Calculated properties

DFT-r2SCAN predicts that hafnium(IV) nitride (Hf$_{3}$N$_{4}$) (No. 12) has an energy relative to the I$\bar{4}$3d phase of -85.87 meV/atom.